First-principles data

one-shot HSE06 on r²SCAN+rVV10 orbitals and geometries run on freestanding Hf0.5Zr0.5O2 membrane with (100) faces and 5 cation layers, derived from the antipolar orthorhombic Pbca polymorph, indexing cell: 10.0 × 5.2 × 5.1 Å, cation order: alternating Hf/Zr planes, adsorbates: none (remark: not checked against measurements) finished: surface energy (mean of both faces) = 1.93 J/m², energy relative to the bulk monoclinic (P21/c) phase = 692.4 meV per cation, energy of the crystal that it was cut from relative to the bulk monoclinic (P21/c) phase = 54.8 meV per cation
RPBE//rev-vdW-DF2 run on Al3Ti (titanium trialuminide) (space group No. 139), (2 1 1) facet, outer planes as cut: Ti/Al/Al/Al at depths of 0.0/0.4/0.8/1.3 Å, axes: 3.8 × 3.8 × 8.6 Å (remark: not checked against measurements) finished: surface energy (at mid-range chemical potentials) = 1.99 J/m²